Crystal & Symmetry & Theory & Result \\
\hline
SnBiAgS3 & Pmn21 & HSE06 with spin-orbit coupling & HSE06+SOC band gap 1.02 eV; VB-edge spin splitting Δ_v from HSE06 5 meV; Rashba parameter at the valence band maximum (HSE06) 0.14 eV Å; fraction of the valence-band-edge spin texture along a single axis (HSE06) 90 %; overall single-axis fraction of the VBM spin texture (HSE06) 90 %; HSE06 spin splitting at the conduction band minimum 201 meV \\
AuScHCl & Cmc21 & HSE06 with spin-orbit coupling & HSE06+SOC band gap 1.78 eV; VB-edge spin splitting Δ_v from HSE06 0.000 meV; Rashba parameter at the valence band maximum (HSE06) 0.01 eV Å; HSE06 spin splitting at the conduction band minimum 322 meV; Rashba spin-orbit coupling parameter at the bottom of the conduction band in HSE06 1.68 eV Å; single-axis share of the spin texture at the conduction band minimum in HSE06 94 % \\
AlInBi2Se6 & R3m & HSE06 with spin-orbit coupling & HSE06+SOC band gap 0.62 eV; VB-edge spin splitting Δ_v from HSE06 149 meV; Rashba parameter at the valence band maximum (HSE06) 1.19 eV Å; HSE06 spin splitting at the conduction band minimum 169 meV; Rashba spin-orbit coupling parameter at the bottom of the conduction band in HSE06 1.85 eV Å; difference between the minimum direct gap and the fundamental gap (HSE06+SOC) 0.02 eV \\
Bi3La2Te3I9 & Cm & HSE06 with spin-orbit coupling & HSE06+SOC band gap 0.81 eV; VB-edge spin splitting Δ_v from HSE06 172 meV; Rashba parameter at the valence band maximum (HSE06) 1.59 eV Å; Rashba contribution to the spin texture at the valence band edge (HSE06) 100 %; fraction of the valence-band-edge spin texture along a single axis (HSE06) 50 %; overall single-axis fraction of the VBM spin texture (HSE06) 50 % \\